Calculated properties

β-trisilicon tetranitride, complex of Si-site Ti and a Si antisite on the N site, charge 0, spin 1/2, on the N site with 3 Si at a mean 1.73 Å, about Cs symmetry, nucleus: Si with 3 N at 1.78 to 1.79 Å, 2.5 Å from the atom with the most spin
functional: DD-PBE0 on HSE06 geometries
remark: the isotropic part lacks core polarization
Si-29 contact hyperfine constant: 72.8 MHz
²⁹Si dipolar hyperfine coupling T (A∥ = a_iso + 2T): 1.83 MHz

Al vacancy near the Si3N4/polar-Al0.25Ga0.75N interfaces, Al0.25Ga0.75N side of interface 1 (metal face (0001), against Si3N4), 5.8 Å deep, coordinated by 4 N
functional: DFT-HSE06
remark: one site in one model; the defect moves or rebonds away from this site; this method missed its lab check
isotropic HFCC (14N) of the atom with the largest spin population, charge state +4: 30.6 MHz

Re (space group P63/mmc), Cr on Re's site
functional: DFT-r2SCAN
remark: not checked against measurements
dissolution energy of Cr, referenced to bulk Cr: 0.82 eV

Ga-Zn-O in the amorphous phase (Ga:Zn at. ratio 1:2), O atom (bonded to 4 Zn at 1.91 to 2.17 Å), pristine structure from quench run 3
functional: DFT-r2SCAN
remark: such values missed their lab check; a learned potential made the glass
¹⁷O C_Q: 1.40 MHz
EFG asymmetry parameter η: 0.69

antipolar Pbca phase of HfO2 with Ba substituted on 6.25% of the cation sites and 3.12% of the O sites vacant for charge compensation, epitaxially strained to the (001) plane of the polar phase at 0% biaxial strain, in its own lowest-energy orientation, single Hf30Ba2O62 SQS
functional: HSE06 on r2SCAN+rVV10 geometries
remark: not checked against measurements
total energy relative to the ferroelectric orthorhombic (Pca2_1) film: -24.0 meV per formula unit

Ag_Al in NiAl(100) (Al termination, depth 5.7 Å)
functional: rev-vdW-DF2
height of the silver atom over the uppermost atoms of the pristine surface: -5.69 angstrom
distance of Ag from the ideal lattice position: 0.04 angstrom
distance between Ag and the closest Ni atom: 2.60 angstrom
distance between Ag and the closest Al atom: 2.84 angstrom
Bader effective charge of Ag: -0.44 e
maximum displacement of the host atoms: 0.15 angstrom

amorphous Ga-Zn oxide (Ga:Zn = 2:1), O atom (bonded to 2 Ga and 1 Zn; 3.09 Å from the defect) at an O vacancy (charge 0; the missing O was bonded to 2 Ga and 1 Zn; nearest metals Ga at 1.4 Å, Ga at 1.7 Å, Zn at 2.3 Å, Ga at 3.1 Å and Ga at 3.1 Å)
functional: LAK on r2SCAN geometries
remark: such values missed their lab check; a learned potential made the glass
¹⁷O C_Q: 4.94 MHz

reaction HfH(NH2)CpCl2* → HfH(NH2)Cl2* + (Cp)* on Hf/N-terminated HfN(100)
functional: RPBE//rev-vdW-DF2
remark: this method puts whole depositions too far uphill
ΔE_r (each adsorbed species calculated separately): 0.09 eV

rutile (titanium(IV) oxide), Ti-site Rh, spin moment 2 μB at q = +1, 1 μB at q = 0, metastable structure at q = +1 and 0
functional: DD-r2SCAN
remark: depends on the cell's size
(+1/0) charge transition level above the VBM: 0.91 eV
donor ionization energy (+1/0): 2.57 eV

the reaction Ni(CH2CHCH2)Cp(g) + 21/2 O2(g) → Ni(s) + 8 CO2(g) + 5 H2O(g)
functional: r2SCAN+rVV10//rev-vdW-DF2
remark: this method missed its lab check, putting depositions too far uphill
ZPE-uncorrected reaction energy (electronic energies only): -44.48 eV
ΔG at 200 °C with each gas at 1 bar: -44.83 eV
ΔG at 300 °C with each gas at 1 bar: -44.98 eV
ΔG at 400 °C with each gas at 1 bar: -45.13 eV

transformation of SiF3(SbH2) plus H2O into SiF3(OH) plus SbH3 under aqueous conditions, non-ionized species at 1 mol·L⁻¹ in pure water, solvent not modeled explicitly
functional: PBE0-D3(BJ)/SMD//B3LYP-D4
remark: checked against only a few measurements
free-energy change ΔG from reactants to products at 25 °C: -71.0 kJ/mol

Ta(CH3)2(NH)Cl* → Ta(CH3)2Cl* + NH* on TaN(10-11) (ε phase, N-term.)
functional: RPBE//rev-vdW-DF2
transition-state energy relative to the adsorbed reactant: 1.04 eV

O vacancy with Mg in place of Hf beside it near the interface of amorphous HfO2 on amorphous SiO2, d_int = 1.2 Å (in a-HfO2, from interface #1)
functional: TASK
remark: one site in one model; a metastable level in HSE06; a nearby site is lower; a lower state of another sort isn't counted; the same calculation in HSE06 missed its lab check
ε(-1/-2) − E_VBM, a-HfO2: 4.29 eV

aqueous conversion of [Hf(C2H4NO2)(C2H5NO2)(OH)(H2O)3]²⁺ (pentagonal bipyramidal, singlet, ligand bound by 1 amine N and 2 carboxyl O, protonated at amine N) to [Hf(C2H4NO2)(C2H5NO2)(OH)(H2O)4]²⁺ (dodecahedral, singlet, ligand bound by 1 amine N and 2 carboxyl O, protonated at amine N), balanced by liquid water; ligand, in any protonation state: glycinate
functional: ωB97M-V/SMD//B3LYP-D4 with no outer waters
remark: not checked against measurements
standard free energy change ΔG° at 25 °C: 11.0 kJ/mol

In-Ga-O in the amorphous phase (In:Ga at. ratio 1:5), In atom (bonded to 5 O at 2.04 to 2.19 Å), pristine structure from quench run 5
functional: HSE06 on r2SCAN geometries
remark: such values missed their lab check, which had only other elements; a learned potential made the glass
¹¹⁵In NQCC (C_Q): -178 MHz

AlN (space group P63mc), interstitial H at the I1 stacking fault on (0001), charge +1
functional: PBEsol on r2SCAN geometries
remark: not checked against measurements
minimum segregation energy over sites in the planar fault, for the side of the polar fault on which the defect has the lower energy, negative if bound to the fault: -0.056 eV
segregation energy (on the site near the fault that is lowest in r2SCAN, but not in this method, negative if bound, from the side of the polar fault on which the guest's energy is lower): -0.022 eV

elemental silicon, complex of the Ni interstitial and a Zn substitutional, charge -1, spin 1/2, about Cs symmetry, nucleus: Zn with 4 Si at 2.31 to 2.52 Å and 1 Ni at 2.38 Å, part of the defect, 2.38 Å from the atom with the most spin
functional: r2SCAN on HSE06 geometries
⁶⁷Zn electric quadrupole coupling e²qQ/h: 33.7 MHz
Voronoi spin population of the atom: 0.094 electrons

Si on Ga's site with added H near the interface of Si3N4 on the polar faces of GaN, at a depth of 5.9 Å in GaN, measured from interface 1 between its Ga face (0001) and Si3N4
functional: DFT-HSE06
remark: one site in one model; not checked against measurements
E_b vs. free H atom (E_F = E_c of GaN, > 0 if bound): 1.14 eV

a-In–Ga–Zn–O with cation ratio In:Ga:Zn = 3:2:1, In atom (bonded to 6 O; 3.56 Å from the defect) at interstitial H (charge +1; as a hydroxyl; nearest metals In at 2.4 Å, In at 2.6 Å, Ga at 3.0 Å, In at 3.1 Å and In at 3.3 Å)
functional: LAK on r2SCAN geometries
remark: such values missed their lab check, which had only other elements; a learned potential made the glass
¹¹⁵In NQCC (C_Q): -206 MHz

In-Ga-O in the amorphous phase (In:Ga at. ratio 1:2), O atom (bonded to 3 Ga; 2.44 Å from the defect) at an O vacancy with one H 4.3 Å away (charge +1; as H on metal; the missing O was bonded to 1 In and 2 Ga; the metals nearest to the vacant site are Ga at 1.9 Å, In at 2.0 Å, Ga at 2.3 Å, In at 2.9 Å and Ga at 3.5 Å)
functional: HSE06 on r2SCAN geometries
remark: such values missed their lab check; a learned potential made the glass
¹⁷O C_Q: 3.71 MHz

cubic yttrium sesquioxide (space group #206), complex of the H interstitial and the H interstitial, charge -1, spin 1/2, about C3 symmetry, nucleus: Y with 6 O at 2.27 to 2.31 Å, 4.36 Å from the atom with the most spin, mean of 3 alike
functional: DD-PBE0 on HSE06 geometries
remark: this charge is never the stable one; the isotropic part lacks core polarization
isotropic part of the ⁸⁹Y hyperfine tensor: -2.82 MHz
⁸⁹Y uniaxial hyperfine constant (A∥ − a_iso)/2: -0.43 MHz

4H-SiC (P63mc) with S on 6.25% of the C sites (3.0×10²¹ cm⁻³), periodic array of neutral dopants, site beside 4 Si (hexagonal), at the undoped r2SCAN lattice, site symmetry 3m, no spin-orbit coupling
functional: DFT-r2SCAN
remark: not checked against measurements; the structure may be peculiar to so small a cell; another form is close in energy, and other methods may prefer it
change in VBM energy due to doping, with the host atom cores as reference: -0.089 eV
unfolded spectral weight of the valence band maximum: 95 %
S character at the top of the valence band: 13 %

the reaction Si2Cl6* → SiCl2SiCl3* + Cl* on Co/Si-terminated CoSi(100) precovered with 13.7 Si per nm², 1.17 nm² cell
functional: optB88-vdW//rev-vdW-DF2
remark: the same calculation in rev-vdW-DF2 missed its lab check on clean surfaces' barriers; it binds differently on the clean surface
change in transition-state energy from the clean surface, with both energies relative to the gas: 1.31 eV

clean monoclinic ZrO2(-111), reaction SiH3(NiPr2) → SiH3* + NiPr2* (dissociative adsorption), 1.33 nm² supercell
functional: HSE06-D3(BJ)//r2SCAN+rVV10
remark: r2SCAN+rVV10 missed its lab check on barriers; a barrierless path may exist
E_a (from the adsorbed state): 0.54 eV
transition state energy E_TS referenced to the non-interacting reactants: -1.02 eV
E_a (reverse): 0.64 eV
overall reaction barrier, taken as the largest uphill energy difference from any earlier to any later state: 0.54 eV

reaction NiCp(NO)(g) + Si2H6(g) → NiSi2(s) + 2 C2H2(g) + CO(g) + 2 H2(g) + NH3(g)
functional: CCSD(T) with measured sublimation enthalpies and rev-vdW-DF2's formation energy of the solid
Δ_rH(298 K): -0.18 eV

cubic scandium trialuminide (space group #221), L12 structure, tension along [100] at a constant pressure of 4 GPa, other stresses relaxed, stress and strain taken relative to the hydrostatic state
functional: DFT-r2SCAN
true stress σ at a tensile strain of 1%: 2.11 GPa
true stress σ at a tensile strain of 2.5%: 5.11 GPa
true stress σ at a tensile strain of 5%: 9.61 GPa
true stress σ at a tensile strain of 7.5%: 13.3 GPa
true stress σ at a tensile strain of 10%: 16.1 GPa
true stress σ at a tensile strain of 12.5%: 17.7 GPa

an antiparallel bilayer of H-WTe2 on HfS2 in AbC BaB stacking, sites lettered from the bottom, anions in capitals, strained to a common lattice
functional: HSE06-D3(BJ) on r2SCAN+rVV10 geometries
remark: not checked against measurements; rough, as the gap is nearly or fully closed; sensitive to the layer spacing, which this method didn't relax
energy relative to AbC AcA stacking: 45.14 meV per unit cell

post-reaction complex of the ligand exchange MoO(CH3)3Cl + Al(CH3)3 → MoO(CH3)4 + Al(CH3)2Cl in the gas phase, 2S+1 = 1
functional: ωB97M-V//ωB97X-D3(BJ) (ωB97X-V for some structures)
remark: not checked against measurements
relative enthalpy ΔH at 298 K (isolated reactants taken as zero): -117.9 kJ/mol

Ir (space group Fm-3m), cleavage through a sheet of interstitial B in the (111) plane, 3.91 B per nm² or 1 per 4 primitive cells of the plane, neutral cell, cut between atomic planes 2.22 Å apart, with B on the relaxed surface after cleaving
functional: DFT-r2SCAN
work function Φ (of the face with B): 5.51 eV

SiO2 film on Si3N4, Si atom (bonded to 1 O at 1.71 Å, 3 N at 1.75 to 1.81 Å and 1 Se at 2.44 Å; bonded to the added Se; 2.0 Å into the amorphous Si3N4 from the interface) at an N dangling bond (backed by two Si) with Se in place of the N (charge -2; 3.7 Å into the amorphous Si3N4 from the interface) in a stack
functional: HSE06 ΔSCF
remark: atoms' shifts narrowly missed their lab check; one small model of the interface; atoms move off their sites; the frozen core made Si's shifts 12% too large in test molecules
Si 2p BE shift (reference: mean peak position inside the amorphous Si3N4, defect absent): -1.54 eV

aqueous conversion of [Co(C2H3O2)2(H2O)4]⁺ (octahedral, singlet, ligand bound by 2 carboxyl O) to [Co(C2H3O2)2(H2O)3]⁺ (octahedral, singlet, ligand bound by 3 carboxyl O), balanced by liquid water; ligand, in any protonation state: acetate
functional: LC-ωPBE-D3(BJ)/SMD//B3LYP-D4 with no outer waters
remark: not checked against measurements
standard free energy change ΔG° at 25 °C: 2.0 kJ/mol

B-diniobium pentoxide, O-site Br, 4e site, 2-fold Nb coordination, ⟨d⟩ = 1.93 Å
functional: r2SCAN with HSE06 band edges
remark: this method missed its lab check on levels
ZPL (e⁻ capture at q = +2): 3.14 eV
lattice reorganization energy λ (e⁻ capture, initial q = +2): 0.78 eV
average phonon energy for electron capture in charge state +2: 54 meV
lower limit on the Huang–Rhys factor for electron capture by a center of charge +2: 14.4
classical ΔE_b for nonradiative electron capture at charge +2: 1.78 eV
spectral width of the emission at T = 300 K (e⁻ capture, initial q = +2): 0.55 eV